{"formula": "rutile (titanium(IV) oxide)", "case": "vacant Ti site, charge -1, spin 1/2, about C1 symmetry, nucleus: O with 1 O at 1.30 Å and 1 Ti at 2.24 Å, part of the defect and with the most spin", "xc": "r²SCAN on HSE06 geometries", "remark": "this charge is never the stable one; the state is in doubt; in a test radical the isotropic part was over 25% off the all-electron value", "isotropic ¹⁷O hyperfine coupling a [MHz]": -75.5, "axial ¹⁷O hyperfine coupling b (A∥ = a + 2b) [MHz]": -92.9}
{"formula": "α-Al2O3", "sg": "R-3c", "case": "N on O's site next to interstitial H, charge +1, spin 1/2, about C1 symmetry, nucleus: O with 4 Al at 1.87 to 1.99 Å, 2.55 Å from the atom with the most spin", "xc": "HSE06", "isotropic ¹⁷O hyperfine coupling a [MHz]": -19.0, "axial ¹⁷O hyperfine coupling b (A∥ = a + 2b) [MHz]": -14.6, "quadrupole coupling eQVzz/h of ¹⁷O [MHz]": 2.74, "field-gradient asymmetry η": 0.59, "net spin on the atom (in its Voronoi cell) [electrons]": 0.083, "net s spin on the atom (in its PAW sphere) [electrons]": 0.003}
{"formula": "β-gallia", "case": "Ni dopant on a Ga site, charge -1, spin 1, on the Ga site with 6 O at a mean 2.00 Å, about Cs symmetry, nucleus: O with 2 Ga at 1.80 Å and 1 Ni at 2.01 Å, 2.01 Å from the atom with the most spin", "xc": "PBEsol on HSE06 geometries", "isotropic ¹⁷O hyperfine coupling a [MHz]": -34.8, "axial ¹⁷O hyperfine coupling b (A∥ = a + 2b) [MHz]": -4.22, "quadrupole coupling eQVzz/h of ¹⁷O [MHz]": 6.67, "net spin on the atom (in its Voronoi cell) [electrons]": 0.047}
{"formula": "tetragonal SrTiO3", "sg": "I4/mcm", "case": "Mg on Ti's site, charge -1, spin 1/2, about C1 symmetry, nucleus: O with 2 Ti at 1.98 to 2.11 Å and 3 Sr at 2.68 to 2.79 Å, 2.38 Å from the atom with the most spin", "xc": "PBEsol on HSE06 geometries", "remark": "this charge is never the stable one; some of the distortion may be the host's own", "isotropic ¹⁷O hyperfine coupling a [MHz]": -22.9, "axial ¹⁷O hyperfine coupling b (A∥ = a + 2b) [MHz]": -52.9, "quadrupole coupling eQVzz/h of ¹⁷O [MHz]": -5.29, "net spin on the atom (in its Voronoi cell) [electrons]": 0.350}